Calculated properties

When the homogeneous gas reaction WCl5 + H → WCl4 + HCl (abstraction by H) is calculated with PBE0-D3(BJ)//ωB97X-D3(BJ) (remark: the same calculation in ωB97M-V missed its lab check on transition metals' reaction enthalpies; strong spin-orbit coupling is left out), the ΔrH(298 K) is -165.3 kJ mol⁻¹.
We ran ωB97M(2)//PBE0-D3(BJ) on the gas-phase reaction Ru(dmpd)2 → Ru(CH3C(CH2)CHC(CH2)CH2) + CH3C(CH2)CH2C(CH2)CH3 (dmpd: 2,4-dimethylpentadienyl) (remark: not checked against measurements; far from the other functionals) and found that its ΔrH(298 K) is 454.8 kJ mol⁻¹.
When the gas-phase reaction CH3C(O)OH + Si(OCH3)(OSiH3)3 → Si(OH)(OSiH3)3 + CH3OC(CH3)O (second reactant: a molecular model of a methoxy group; surface modeled: silica) is calculated with CCSD(T)//ωB97X-D3(BJ) (remark: not checked against measurements), the ΔrH(298 K) is -13.5 kJ mol⁻¹.
When the gas-phase reaction Hf(N(CH3)2)3Cp → HfH(N(CH3)2)2Cp + CH3NCH2 is calculated with ωB97M(2)//PBE0-D3(BJ) (remark: not checked against measurements), the ΔrH(298 K) is 182.2 kJ mol⁻¹.
When the oxidative addition Co(CO)2(NO)(g) + Si2H6(g) → Co(SiH3)2(CO)2(NO)(g) is calculated with PW6B95-D3(BJ)//ωB97X-D3(BJ) (remark: the same calculation in ωB97M-V missed its lab check on transition metals' reaction enthalpies; spin-contaminated; the path may end in a higher isomer of the product), the ΔrH(298 K) is -67.9 kJ mol⁻¹.
When the gas-phase reaction CH3C(CH2)NCCH2 → CH3CCH2 + CH2CN is calculated with r2SCAN+rVV10//PBE0-D3(BJ) (remark: not checked against measurements), the ΔrH(298 K) is 259.1 kJ mol⁻¹.
We ran PBE0-D3(BJ) on the gas-phase reaction SeEt2 + HF → SeEtF + C2H6 (remark: not checked against measurements) and found that its ΔH_rxn at 298 K is 61.8 kJ mol⁻¹ and its reaction entropy at 298 K and 1 bar is 23 J/(mol K).
When the gas-phase reaction WF6 + Si(OH)(OSiH3)3 → W(OSi(OSiH3)3)F5 + HF (second reactant: a molecular model of a lone silanol; surface modeled: silica) is calculated with ωB97M-V//ωB97X-D3(BJ) (remark: not checked against measurements), the ΔrH(298 K) is -13.3 kJ mol⁻¹, the ΔrG(100 °C, 1 bar) is 0.8 kJ mol⁻¹, the ΔrG(200 °C, 1 bar) is 5.1 kJ mol⁻¹, the ΔrG(300 °C, 1 bar) is 9.5 kJ mol⁻¹ and the ΔrG(400 °C, 1 bar) is 13.8 kJ mol⁻¹.